Simulation summary

Na+Sc co-substituted rocksalt ZnO (cation-site fractions: 8.33% Na, 8.33% Sc), stress-free, one quasi-random Zn40Na4Sc4O48 cell by HSE06 on r²SCAN+rVV10 geometries (remark: not checked against measurements) -> VBM position with the wurtzite VBM as zero, anion-aligned -0.11 eV, shift of the conduction band minimum from its wurtzite-phase value, referenced to the anions 0.38 eV
zinc blende ZnO with Zr on 4.17% of the cation sites and compensating vacancies on 4.17% of the cation sites, stress-free, one quasi-random Zn44Zr2O48 cell by HSE06 on r²SCAN+rVV10 geometries (remark: not checked against measurements) -> VBM position with the wurtzite VBM as zero, anion-aligned -0.02 eV, shift of the conduction band minimum from its wurtzite-phase value, referenced to the anions -0.12 eV
zb-Zn0.67Mg0.33O:La with La on 4.17% of cation sites and compensating cation vacancies on 2.08%, stress-free, one quasi-random Zn29Mg16La2O48 cell by HSE06 on r²SCAN+rVV10 geometries (remark: not checked against measurements) -> VBM position with the wurtzite VBM as zero, anion-aligned -0.09 eV, shift of the conduction band minimum from its wurtzite-phase value, referenced to the anions -0.11 eV